DFT results

PBEsol ΔSCF on r2SCAN+rVV10 geometries run on hydroxylated (0001) surface of α-Al2O3 with OH coverages of 5.1 nm⁻² (terminal) and 5.1 nm⁻² (bridging), surface Al atom (bonded to 3 O, and to F of the adsorbate; 1.7 Å below the adsorbate-free surface's top heavy atom) beside reacted HF (split into F (on Al) and H2O (with OH from the slab, with no bond to the surface)), surface concentration Γ = 0.73 nm⁻² (remark: its lab check passed, but had no case like this; other products may be lower) finished: Al 2p3/2 BE shift from the substrate signal = 0.25 eV
r2SCAN ΔSCF on r2SCAN+rVV10 geometries run on clean (10-10)-oriented AlN surface, surface Al atom (bonded to 3 N, and to N of the adsorbate; 0.1 Å above the adsorbate-free surface's top heavy atom) beside reacted HfCp(NMe2)3 (split into C9H17HfN2 (on Al and N) and C2H6N (on Al)), surface concentration Γ = 0.59 nm⁻² (remark: its lab check passed, but had no case like this; other products may be lower) finished: Al 2p3/2 BE shift from the substrate signal = -0.28 eV, Al 2p3/2 XPS shift due to initial-state effects, measured from the substrate's own peak = -0.39 eV, final-state (screening) contribution to the Al 2p3/2 binding energy shift from the substrate line = 0.11 eV